r²SCAN-D4/SMD//B3LYP-D4 run on cleavage of the Mo–O bond by H2O2 (O–O bond retained) in water for the MoO2(OH)-OMoO2OH cluster model of MoO3, 3 additional explicit water molecules, 1 M etchant, pathway in which the metal first binds the incoming group (remark: this method missed its lab check; the change with temperature is unreliable; the metal has fewer neighbors than in many solids, so may react far more easily than its film; the metal may hold too few waters; ωB97M-V's barriers on metals are below measured ones; forms with a further bridge, which can be much lower, were left out) finished: common logarithm of the transition-state theory (TST) rate per bond per second in 1 molar etchant at 80 °C = 7.4
rev-vdW-DF2 run on 6-atom Cu nanocluster on the CH3-capped Si(111) surface, one CH3 per top Si atom, non-reacted adsorption configuration (remark: the same calculation in r2SCAN+rVV10 missed its lab check) finished: energy of the heaped or upright form less the flat-lying form = -0.03 eV
GGA-PBEsol run on Mo in Im-3m, Mn on Mo's site at the 1/2⟨111⟩ 71° mixed dislocation, 1/2⟨111⟩(110) slip system, dislocation line along ⟨111⟩, one defect every 8.1 Å along the dislocation finished: bulk value of the shortest Mn bond length = 2.7 Å, Löwdin atomic charge on Mn (bulk) = 0.42 e, Hirshfeld-projected atomic moment of manganese at a bulk site, away from the dislocation = 2.09 μB
r²SCAN run on molybdenum silicide (Mo5Si3) in I4/mcm, Mo-on-Si antisite defect, 8-fold site with m.2m symmetry finished: relaxation volume in a 128-site supercell = 5.2 Å^3, Bader net charge of the molybdenum atom in the antisite defect = 0.04 e
r²SCAN+rVV10//rev-vdW-DF2 run on N(CH3)3 adsorbed on Co(0001), lateral cell area: 0.85 nm² (remark: not checked against measurements) finished: average binding energy per adsorbate at 1.2 per nm², with negative meaning bound = -1.21 eV, average binding energy per adsorbate at 2.4 per nm², with negative meaning bound = -0.97 eV
GGA-PBEsol run on Hf0.5Zr0.5O2 (polar orthorhombic Pca2₁) doped with Sc on 6.25% of the cation sublattice and charge-balanced by vacancies on 1.56% of O sites, single-domain (111) epitaxial film at -2% in-plane biaxial strain, single Hf15Zr15Sc2O63 SQS, 1 ∥ long axis, 3 ∥ polarization defined relative to the fluorite phase (remark: not checked against measurements) finished: e33 = -1.59 C m⁻², e31 = -0.83 C m⁻², e32 = -1.53 C m⁻², e15 = -0.10 C m⁻², e24 = 0.76 C m⁻²
r²SCAN on r²SCAN+rVV10 geometries run on fluorosilicate glass (SiOF) with 7% F (modelled as Si36F8O68), reaction Si-O + HCl → Si-Cl + H-O of one molecule with one Si-O bond, lowest found in a search over such bonds (remark: barely checked against measurements; the glass is a bond-switching model; probably about 0.2 eV too low, to judge by coupled cluster on molecules) finished: transition state energy E_TS (referenced to the free gas and pristine glass) = 1.11 eV
transition-state theory on rev-vdW-DF2//r²SCAN+rVV10 run on wurtzite-type CoO(0001) surface with a bridging OH coverage of 5.7 nm⁻² (model of the native oxide of Co), reaction aniline → NHPh* + H* (by N-H scission), A = 1.40 nm², P = 10 Pa (remark: this method missed its lab check on sticking probabilities; a lower path may exist; includes a rearrangement of the surface; this method nearly closes the oxide's gap; with estimated vibrations) finished: base-10 logarithm of the unimolecular rate constant from the adsorbed state in s⁻¹ at 250 °C = 4.8